When a self-trapped hole polaron in BaSm2PtO5 (P4/mbm, tetragonal) is calculated with r2SCAN, the polaron stabilization energy is 0.41 eV, the trap level above the valence band edge is 1.18 eV, the lattice distortion energy is 0.77 eV and the activation energy for hopping is 0.25 eV.
We ran r2SCAN+rVV10 on a small electron polaron in W2SeS3 (Pm, monoclinic) (remark: no self-trapped carrier was found) and found that its polaron stabilization energy is 0.00 eV.
We ran r2SCAN+rVV10 on a self-trapped hole polaron in C19H13BrO3S (P-1, triclinic) and found that its polaron stabilization energy is 0.11 eV, its trap level above the valence band edge is 0.23 eV and its lattice distortion energy is 0.12 eV.
When a self-trapped hole polaron in Y2MoO3(SeO3)3 (P-1, triclinic) is calculated with r2SCAN, the polaron stabilization energy is 0.62 eV, the trap level above the valence band edge is 1.69 eV, the lattice distortion energy is 1.07 eV and the activation energy for hopping is 0.62 eV.
When a small electron polaron in SrMgZnF6 (P-31c, trigonal) is calculated with r2SCAN, the polaron stabilization energy is 0.58 eV, the trap level below the conduction band edge is 3.11 eV, the lattice distortion energy is 2.53 eV and the activation energy for hopping is 0.58 eV.
When a self-trapped hole polaron in Sr6CaHf(BO3)6 (R-3, rhombohedral) is calculated with r2SCAN, the polaron stabilization energy is 1.06 eV, the trap level above the valence band edge is 2.54 eV and the lattice distortion energy is 1.48 eV.
We ran r2SCAN on a self-trapped hole in Na6MgS4 (P63mc) and found that its polaron stabilization energy is 0.40 eV, its trap level above the valence band edge is 1.36 eV and its lattice distortion energy is 0.96 eV.
When a self-trapped electron in SrIn2Se4 (Fddd) is calculated with r2SCAN+rVV10 (remark: no self-trapped carrier was found), the polaron stabilization energy is 0.00 eV.